Simulation summary

- amorphous Al2O3/amorphous InGaZn4O7 heterostructure, In on Al's site (charge 0; 0.9 Å into the amorphous Al2O3 from the interface; nearest its centre are In at 0.0 Å, O at 2.0 Å and O at 2.0 Å) in a stack: PBEsol on HSE06 geometries (remark: atoms' shifts narrowly missed their lab check; one small model of the interface) defect-induced Al 2p XPS binding energy shift in the initial-state approximation for an atom located 3.2 Å from the center of the defect, ranked 2nd of the 3 types there in descending order of value -0.11 eV, defect-induced ΔE_B(Al 2p) (initial state, one atom 3.2 Å from the defect center, highest of 3 distinct values there) -0.03 eV, initial-state shift in the 2p binding energy of one zinc atom caused by the defect centered 3.2 Å away -0.19 eV, mean defect-induced chemical shift of the oxygen 1s binding energy (initial state, 2 atoms, lower-valued of 2 environments at 3.3 Å from the defect centre) -0.06 eV, initial-state O 1s core-level shift (CLS) in binding energy due to the defect for a single atom at 3.3 Å from its centre (higher in value of 2 inequivalent sites there) 0.02 eV, mean initial-state Al 2p core-level shift (CLS) in binding energy due to the defect for 2 atoms at 3.4 Å from its centre -0.21 eV